| compound | space group | system | theory | remark | result |
|---|---|---|---|---|---|
| Si2N2O | Cmc21 | vanadium (V, which isn't a vacancy) on Si's site, charge -1, spin 1, about C1 symmetry, nucleus: V with 1 O at 1.81 Å and 3 N at 1.92 to 1.95 Å, part of the defect and with the most spin | hybrid DFT (HSE06) | not checked against measurements | quadrupole coupling eQVzz/h of ⁵¹V 1.24 MHz; field-gradient asymmetry η 0.82 |
| cubic C | Fd-3m, No. 227 | substitutional vanadium, charge -1, spin 1, about Td symmetry, nucleus: V with 12 C at 1.82 to 2.57 Å, part of the defect and with the most spin | DD-PBE0 on HSE06 geometries | not checked against measurements | quadrupole coupling eQVzz/h of ⁵¹V 0.00 MHz |
| hexagonal La2O3 | - | vanadium incorporated on the La sublattice, charge 0, spin 1, about C3v symmetry, nucleus: V with 4 O at 1.91 to 1.97 Å, part of the defect and with the most spin | PBEsol on HSE06 geometries | not checked against measurements | quadrupole coupling eQVzz/h of ⁵¹V 0.50 MHz |
| tetragonal HfSiO4 | I41/amd, No. 141 | vanadium incorporated on the Hf sublattice, charge 0, spin 1/2, about D2d symmetry, nucleus: V with 8 O at 2.05 to 2.17 Å, part of the defect and with the most spin | DD-PBE0 on HSE06 geometries | not checked against measurements | quadrupole coupling eQVzz/h of ⁵¹V -13.0 MHz |